{"formula": "NaYIn2I6", "sg": "R3", "xc": "RS-DDH", "computed largest spacing between adjacent energy levels near the Fermi level [eV]": 3.571, "computed electronic gap between occupied and empty levels [eV]": 3.571}
{"formula": "BaHfS3", "sg": "Cmmm", "case": "Se-on-S substitution (SeS) (6-fold site), 1 in 18", "xc": "DFT (r2SCAN)", "computed largest spacing between adjacent energy levels near the Fermi level [eV]": 1.181, "computed electronic gap between occupied and empty levels [eV]": 1.181}
{"formula": "O6SnTiZn2", "sg": "R3", "xc": "PET-MAD-S 1.6 (machine-learned potential)", "volume per atom [Å³/atom]": 11}
{"formula": "Co4GaSe8", "sg": "F-43m", "xc": "PET-OMat-S (machine-learned potential)", "remark": "without LO-TO splitting", "maximum zone-center phonon frequency (no LO-TO splitting) [cm⁻¹]": 282}
{"formula": "Ir4Ru", "sg": "I4/m", "xc": "DFT (r2SCAN)", "volume per atom [Å³/atom]": 14}
{"formula": "A15 SnTa3", "case": "Co-on-Sn substitution (CoSn), 12.5% Co", "xc": "hybrid DFT (HSE06)", "average DOS within approximately ±0.4 eV of the Fermi level [states/eV per atom]": 0.788}
{"formula": "Ba2CaAu", "sg": "R3m", "xc": "BEEF-vdW", "average DOS within approximately ±0.4 eV of the Fermi level [states/eV per atom]": 1.134}
{"formula": "Cd3Sn4HgTe8", "sg": "C2/m", "case": "In substituting for Sn (site 1 of 2), 1 in 8", "xc": "DFT (r2SCAN)", "average DOS within approximately ±0.4 eV of the Fermi level [states/eV per atom]": 0.282}
{"formula": "ZnWO4", "sg": "P21/c", "case": "(010) surface, 9.3 Å film", "xc": "PET-OMat-S (machine-learned potential)", "surface energy σ [J/m²]": 0.3}
{"formula": "InAl4P2As3", "sg": "I-4m2", "case": "Cd substituting for In, 1 in 5", "xc": "DFT-LDA", "remark": "doubtful", "total spin magnetic moment of the cell [μ_B]": 0.000, "max. atomic spin moment m_s [μ_B]": 0.000}
{"formula": "Al10CuMo", "sg": "P-1", "xc": "SG4", "average DOS within approximately ±0.4 eV of the Fermi level [states/eV per atom]": 0.496}
{"formula": "NiSbTe", "sg": "P213", "xc": "hybrid DFT (HSE06)", "average DOS within approximately ±0.4 eV of the Fermi level [states/eV per atom]": 0.399}
{"formula": "Pt2Ru", "sg": "I4/mmm", "case": "(001) slab, 17.5 Å film", "xc": "DFT (r2SCAN)", "average nearest-neighbor distance [Å]": 2.680, "extent of the slab's atomic coordinates along the surface normal [Å]": 15.43, "closest atom–atom distance [Å]": 2.648}
{"formula": "Nb2IrPd", "sg": "P4/mmm", "xc": "DFT-LDA", "average DOS within approximately ±0.2 eV of the Fermi level [states/eV per atom]": 0.804, "Fermi velocity averaged over the Fermi surface [10⁵ m/s]": 5.059}
{"formula": "delta-Al3Ni2", "case": "Pb-on-Ni substitution (PbNi), 1 in 12", "xc": "rev-vdW-DF2", "average DOS within approximately ±0.4 eV of the Fermi level [states/eV per atom]": 0.228}
{"formula": "CN2Ti3", "sg": "Cmcm", "case": "(001) slab, 8.5 Å film", "xc": "DFT-LDA", "average DOS within approximately ±0.2 eV of the Fermi level [states/eV per atom]": 0.319}
{"formula": "CoCuNiTi", "sg": "P4mm", "case": "(110) slab, 4.2 Å film", "xc": "mBEEF", "computed E_gap [eV]": 0.0}
{"formula": "TaNiGe", "sg": "Pnma", "case": "(001) surface, 7.1 Å film", "xc": "DFT (r2SCAN)", "computed E_gap [eV]": 0.0}
{"formula": "AuRu2Sc3", "sg": "P4/mmm", "case": "(101) slab, 12.3 Å film", "xc": "MGGAC", "E_vac − E_F [eV]": 3.4}
{"formula": "MoVS2Se2", "sg": "P-6m2", "case": "neutral V vacancy, 24-atom cell, from the pure elements", "xc": "rev-vdW-DF2", "remark": "doubtful: the cell, or its vacuum, may be too small for this result", "ΔE_f [eV]": 4.7}
{"formula": "C2NbSc", "sg": "P63/mmc", "case": "(11-20) slab, 8.0 Å film", "xc": "PET-MAD-S 1.6 (machine-learned potential)", "surface energy σ [J/m²]": 2.6}
{"formula": "MoNbP3Ta", "sg": "Amm2", "xc": "PET-MAD-S 1.6 (machine-learned potential)", "polycrystalline shear modulus in the Voigt-Reuss-Hill approximation [GPa]": 118.2, "isotropic Young's modulus in the Voigt–Reuss–Hill (VRH) scheme [GPa]": 289.4, "Poisson's ratio (Hill)": 0.224, "polycrystalline longitudinal sound velocity [km s⁻¹]": 6.312, "aggregate shear-wave velocity V_S [km s⁻¹]": 3.766, "Debye temperature (elastic) [K]": 499.2}
{"formula": "PtS2SnTe2", "sg": "Imm2", "xc": "DFT (r2SCAN)", "ΔE_f [eV per atom]": -0.3}
{"formula": "Au2Cu8Ge", "case": "film with its surfaces parallel to the (100) planes, about 13 Å thick (on the ordered crystal's own axes)", "xc": "hybrid DFT (HSE06)", "average DOS within approximately ±0.2 eV of the Fermi level [states/eV per atom]": 0.246}